Calculated properties

gas-phase DEA reaction SeHF + e⁻ → SeF + H⁻ / B2GP-PLYP-D3(BJ)//ωB97X-D3(BJ) (remark: not checked against measurements) / thermodynamic energy threshold E_thr at 0 K: 2.45 eV
Cl atom elimination from AlF2Cl upon gas-phase electron capture to leave the AlF2⁻ anion / r²SCAN-D4//ωB97X-D3(BJ) (remark: not checked against measurements) / thermodynamic energy threshold E_thr at 0 K: 3.13 eV
gas-phase dissociative electron attachment e⁻ + MeC≡CMe → CH3CC⁻ + CH3, parent molecule: 2-butyne / B2GP-PLYP-D3(BJ)//ωB97X-D3(BJ) (remark: not checked against measurements) / thermodynamic energy threshold E_thr at 0 K: 2.65 eV
gas-phase dissociative electron attachment e⁻ + HfEt → Hf + C2H5⁻ / B2GP-PLYP-D3(BJ)//ωB97X-D3(BJ) (remark: not checked against measurements; an atom's spin-orbit lowering may be too small) / thermodynamic energy threshold E_thr at 0 K: 3.07 eV
the gas-phase ion-pair formation e⁻ + FeS → Fe⁺ + S⁻ + e⁻ / PBE0-D3(BJ)//ωB97X-D3(BJ) (remark: not checked against measurements; a ground state's spin is unsure) / thermodynamic energy threshold E_thr at 0 K: 8.97 eV
the gas-phase dissociative electron attachment e⁻ + NiOCl → NiO + Cl⁻ / PBE0-D3(BJ)//ωB97X-D3(BJ) (remark: not checked against measurements) / thermodynamic energy threshold E_thr at 0 K: 0.16 eV
gas-phase dissociative electron attachment e⁻ + TaF4(SMe) → TaF4 + SMe⁻ / B2GP-PLYP-D3(BJ)//ωB97X-D3(BJ) (remark: not checked against measurements) / thermodynamic energy threshold E_thr at 0 K: 1.64 eV
dissociative electron ionisation of an isolated AlH2(NiPr2) molecule giving neutral AlH(NiPr2), H⁺ and 2 outgoing electrons / r²SCAN-D4//ωB97X-D3(BJ) (remark: not checked against measurements) / thermodynamic energy threshold E_thr at 0 K: 17.05 eV
gas-phase DEA reaction GaCl2I + e⁻ → GaClI + Cl⁻ / B2GP-PLYP-D3(BJ)//ωB97X-D3(BJ) (remark: not checked against measurements) / thermodynamic energy threshold E_thr at 0 K: 0.50 eV
the gas-phase dissociative ionization e⁻ + GeMe3(iPr) → GeMe2(iPr)⁺ + CH3 + 2 e⁻ / ωB97M-V//ωB97X-D3(BJ) (remark: not checked against measurements) / thermodynamic energy threshold E_thr at 0 K: 9.58 eV
gas-phase DEA pathway of InCl2(NH2) with InCl2⁻ as the ionic fragment and NH2 as the neutral fragment / PBE0-D3(BJ)//ωB97X-D3(BJ) (remark: not checked against measurements) / thermodynamic energy threshold E_thr at 0 K: -0.43 eV
gas-phase ion-pair formation e⁻ + InBr3(SMe2) → InBr3⁻ + Me2S⁺ + e⁻ / ωB97M-V//ωB97X-D3(BJ) (remark: not checked against measurements) / thermodynamic energy threshold E_thr at 0 K: 7.22 eV
the gas-phase dissociative ionization e⁻ + ZrF4(OMe2) → ZrF4 + Me2O⁺ + 2 e⁻ / PBE0-D3(BJ)//ωB97X-D3(BJ) (remark: not checked against measurements) / thermodynamic energy threshold E_thr at 0 K: 10.37 eV
gas-phase dissociative ionization e⁻ + SiEt3 → SiEt2⁺ + C2H5 + 2 e⁻ / ωB97M-V//ωB97X-D3(BJ) (remark: not checked against measurements) / thermodynamic energy threshold E_thr at 0 K: 9.93 eV
gas-phase dissociative electron attachment e⁻ + SiMe3(StBu) → SiMe3 + StBu⁻ / ωB97M-V//ωB97X-D3(BJ) (remark: not checked against measurements) / thermodynamic energy threshold E_thr at 0 K: 1.88 eV
the gas-phase dissociative ionization e⁻ + SiCl(SH) → SiCl + SH⁺ + 2 e⁻ / PBE0-D3(BJ)//ωB97X-D3(BJ) (remark: not checked against measurements) / thermodynamic energy threshold E_thr at 0 K: 13.98 eV